Computed values

## monoclinic ZrO2 (space group P21/c), Ga on Zr's site next to a vacancy of O, charge 0, spin 1/2, on the O site with 3 Zr at a mean 2.09 Å, about C1 symmetry, nucleus: O with 1 Ga at 1.91 Å and 2 Zr at 2.04 to 2.16 Å, 4.04 Å from the atom with the most spin
r2SCAN on HSE06 geometries results
remark: this charge is never the stable one; in a test radical the isotropic part was over 25% off the all-electron value
Fermi contact hyperfine coupling a_iso of ¹⁷O: -22.0 MHz
¹⁷O anisotropic hfi parameter (A∥ − a)/2: -2.70 MHz

## monoclinic hafnium(IV) oxide, (Sn_Hf + S_O) complex, charge +1, spin 1/2, on the O site with 3 Hf at a mean 2.08 Å, about C1 symmetry, nucleus: O with 4 Hf at 2.15 to 2.24 Å, 2.84 Å from the atom with the most spin
PBEsol on HSE06 geometries results
remark: this charge is never the stable one
Fermi contact hyperfine coupling a_iso of ¹⁷O: -8.74 MHz
¹⁷O anisotropic hfi parameter (A∥ − a)/2: -7.42 MHz
eQV_zz/h at the ¹⁷O nucleus: -0.64 MHz
net unpaired spin inside the atomic Voronoi polyhedron: 0.049 electrons